crystal, symmetry, functional, result
C10H6Br2, "Pnma, no. 62", r²SCAN+rVV10, "electrons per atom (filled shells, C 2p) 3.0; electrons per atom (filled shells, H 1s) 0.6; band centre from the valence band top (filled shells, H 1s) -6.13 eV; electrons per atom (filled shells, Br 4p) 5.0; band centre from the valence band top (filled shells, Br 4p) -3.29 eV"
Co4ZrCaP4, "P4/mmm, no. 123", r²SCAN, reflectance (450 nm) 45 %; reflectance (550 nm) 44 %; reflectance (633 nm) 48 %; reflectance (650 nm) 49 %
LaPTe, "Pnma, no. 62", r²SCAN+rVV10, theoretical least direct gap with spin-orbit coupling 0.75 eV
TlRb3Cs2F6, "C2/m, no. 12", r²SCAN shifted to the HSE06 gap, refractive index at long wavelengths 1.57; electronic permittivity 2.46; refractive index at 589 nm 1.59; birefringence at long wavelengths 0.007; birefringence at 589 nm 0.008; Abbe number 46
Ga3Pd2Mg4, "C2/m, no. 12", r²SCAN, mean Bader basin volume (Mg) 6.7 Å³; mean Bader basin volume (Pd) 28.5 Å³; mean Bader basin volume (Ga) 25.4 Å³
C6H6CdINO3, "P-1, no. 2", r²SCAN+rVV10 shifted to the HSE06 gap, onset of direct absorption at 1 per μm 4.41 eV; theoretical onset above band gap 0.14 eV; onset of direct absorption at 10 per μm 4.80 eV; direct absorption at 589 nm 0.00 per μm; efficiency of an ideal solar cell 0.5 μm thick by direct absorption 0.0 %
C12H14N2O7S, "P-1, no. 2", r²SCAN+rVV10, nearest neighbours (O–S) 1.46 Å
Ni4SrSi6, "I-42m, no. 121", r²SCAN, density 5.11 g/cm³
Pt4PdRh, "Fddd, no. 70", r²SCAN, magnetisation 0.33 T; spin polarisation at Fermi level 0.0 %
BiN2F3, P21/m, r²SCAN+rVV10, hole mass (along a) 2.0 m_e; hole mass (along b) 2.4 m_e
Zn7Ir5Sr, "Imm2, no. 44", r²SCAN, elastic constant (C44) 34.4 GPa; elastic constant (C55) 59.4 GPa; elastic constant (C66) 52.7 GPa
AuSbS, P213, r²SCAN, colour CIELAB (L*) 71; colour CIELAB (a*) 2; colour CIELAB (b*) 0.00; colour CIELAB (C*) 2